Relaxed structures from a DFT study of Zn on Al's site next to interstitial H in Al2O3 (R-3c)

They can include metastable forms, forms that only their symmetry keeps from distorting, and reference structures, such as a clean host or a free molecule. Many lattices were held, and may come from another functional. Learned potentials proposed many of the starting structures, and made any amorphous part.

A supercell with the defect (75 Al, 1 H, 114 O and 1 Zn atoms, charge +1, net moment 1 μB), relaxed in HSE06:
191
Lattice="4.7596 10.9917 -4.3321 7.1393 -9.6178 -4.3321 -11.8989 -1.374 -4.3321" pbc="T T T"
Al -0.008 -0.004 -11.065
Al 0.004 -2.751 -10.593
Al -2.377 1.376 -10.591
Al 2.379 1.4 -10.554
O -0.914 -4.135 -9.755
O 1.653 -2.859 -9.752
O 4.029 -1.251 -9.757
O 1.472 0.003 -9.761
O -3.102 2.866 -9.755
O -3.102 5.392 -9.759
O -3.105 -5.388 -9.743
O -3.101 -2.864 -9.749
O -0.72 -1.264 -9.749
O -3.296 -0.003 -9.748
O 6.217 0.006 -9.738
O -0.729 1.259 -9.747
O 4.033 1.266 -9.748
O 1.647 2.869 -9.735
O -0.92 4.123 -9.747
Al -4.758 -5.49 -8.907
Al 0.003 -5.513 -8.917
Al -2.366 -1.386 -8.907
Al 2.38 -1.374 -8.908
Al 7.144 -1.373 -8.9
Al -0.003 2.746 -8.903
Al -4.745 2.788 -8.942
Al 4.758 2.756 -8.901
Al -2.376 6.865 -8.904
Al -4.715 -0.008 -8.452
Al -4.793 -8.222 -8.421
Al -2.37 -4.13 -8.427
Al 2.381 -4.122 -8.425
Al -0.002 -0.001 -8.423
Al 4.757 0.003 -8.414
Al 9.52 -0.001 -8.413
Al -2.353 4.134 -8.429
Al 2.376 4.127 -8.417
Al -4.762 8.229 -8.447
O -3.861 -9.61 -7.566
O -6.422 -8.353 -7.578
O -1.679 -8.362 -7.561
O -4.035 -6.757 -7.577
O 0.75 -6.78 -7.606
O -6.214 -5.495 -7.583
O -1.448 -5.504 -7.581
O 3.3 -5.497 -7.583
O -4.021 -4.238 -7.583
O 0.732 -4.245 -7.588
O 5.474 -4.227 -7.583
O -6.397 -2.656 -7.586
O -1.641 -2.644 -7.587
O 3.109 -2.629 -7.587
O 7.869 -2.631 -7.58
O -3.821 -1.382 -7.584
O 0.925 -1.372 -7.589
O 5.68 -1.37 -7.581
O 10.446 -1.374 -7.58
O -1.649 -0.116 -7.582
O 3.109 -0.103 -7.576
O 7.867 -0.11 -7.579
O -4.027 1.49 -7.577
O 0.725 1.481 -7.593
O 5.485 1.49 -7.575
O 10.245 1.487 -7.576
O -1.456 2.745 -7.584
O 3.304 2.751 -7.579
O 8.056 2.751 -7.577
O -6.095 2.911 -7.627
O 0.724 4.014 -7.584
O 5.488 4.012 -7.578
O -3.976 4.051 -7.586
O -6.4 5.64 -7.592
O -1.641 5.622 -7.586
O 3.114 5.605 -7.576
O -3.831 6.885 -7.588
O 0.929 6.863 -7.579
O -6.403 8.148 -7.587
O -1.647 8.138 -7.58
O -4.007 9.741 -7.622
O -6.326 -0.175 -7.519
Zn -7.23 1.502 -7.211
Al 4.771 5.507 -6.751
Al -7.143 -6.862 -6.742
Al -2.387 -6.858 -6.731
Al 2.388 -6.87 -6.735
Al -4.731 -2.76 -6.741
Al 0.008 -2.754 -6.747
Al 9.523 -2.757 -6.741
Al 4.757 -2.744 -6.743
Al -2.372 1.367 -6.736
Al 2.368 1.384 -6.749
Al 7.138 1.375 -6.747
Al -4.75 5.52 -6.746
Al 0.002 5.495 -6.735
Al -2.36 9.62 -6.726
Al -4.759 -5.498 -6.259
Al 0 -5.493 -6.261
Al 4.754 -5.491 -6.258
Al -7.103 -1.452 -6.294
Al -2.369 -1.381 -6.261
Al 2.378 -1.374 -6.265
Al 7.146 -1.378 -6.259
Al -4.704 2.818 -6.311
Al -0.014 2.753 -6.267
Al 4.757 2.755 -6.262
Al -2.374 6.875 -6.257
Al 2.38 6.869 -6.258
Al 7.148 6.887 -6.278
Al 2.387 -9.61 -6.206
H -5.679 0.687 -6.183
Al -9.527 2.739 -6.244
O 6.224 5.523 -5.456
O 4.032 -9.732 -5.4
O 1.649 -8.129 -5.408
O 6.402 -8.128 -5.413
O -0.919 -6.87 -5.419
O 3.834 -6.87 -5.414
O -3.106 -5.605 -5.415
O 1.649 -5.611 -5.423
O 6.4 -5.603 -5.408
O -5.483 -4.008 -5.416
O -0.726 -4.012 -5.419
O 4.027 -4.005 -5.42
O -8.059 -2.758 -5.426
O -3.297 -2.751 -5.414
O 1.458 -2.747 -5.428
O 6.217 -2.746 -5.418
O -10.266 -1.483 -5.417
O -5.476 -1.485 -5.396
O -0.725 -1.491 -5.421
O 4.028 -1.482 -5.416
O -3.094 0.094 -5.4
O 1.647 0.108 -5.414
O 6.415 0.114 -5.417
O -5.55 1.297 -5.414
O -10.462 1.372 -5.403
O -0.928 1.372 -5.419
O 3.846 1.388 -5.383
O -7.881 2.578 -5.375
O -3.104 2.639 -5.415
O 1.629 2.631 -5.449
O 6.405 2.641 -5.396
O -5.479 4.228 -5.419
O -0.737 4.241 -5.423
O 4.031 4.224 -5.384
O -3.302 5.506 -5.416
O 1.452 5.502 -5.416
O -0.73 6.767 -5.413
O 4.033 6.767 -5.417
O 1.656 8.354 -5.409
O 6.411 8.367 -5.426
O 3.835 9.622 -5.415
O -7.9 -0.043 -5.237
Al 4.757 -8.243 -4.569
Al -2.371 -4.123 -4.573
Al 2.375 -4.12 -4.586
Al -0.018 -0.009 -4.577
Al 4.766 -0.013 -4.592
Al -2.38 4.129 -4.573
Al 2.332 4.122 -4.579
Al 4.761 8.262 -4.576
Al -4.675 -0.073 -4.46
Al -9.647 -0.002 -4.521
Al 2.381 -6.862 -4.089
Al -4.758 -2.778 -4.088
Al 4.759 -2.761 -4.099
Al 0 -2.747 -4.101
Al 2.325 1.347 -4.115
Al -7.181 1.391 -4.071
Al -2.369 1.381 -4.089
Al -0.019 5.511 -4.087
Al 4.762 5.55 -4.116
O 3.112 -5.375 -3.261
O 0.924 -4.113 -3.266
O 3.108 -2.849 -3.258
O 0.727 -1.26 -3.257
O -6.216 0.01 -3.252
O 0.693 1.252 -3.255
O 2.878 2.847 -3.271
O -1.648 -2.863 -3.249
O -4.029 -1.291 -3.217
O -1.47 -0.009 -3.247
O 3.319 0.022 -3.232
O -4.016 1.246 -3.227
O -1.658 2.864 -3.249
O 0.872 4.155 -3.241
O 3.121 5.367 -3.24
Al -2.37 -1.386 -2.392
Al 2.37 -1.369 -2.418
Al -0.012 2.757 -2.414
Al -0.017 0.005 -1.934
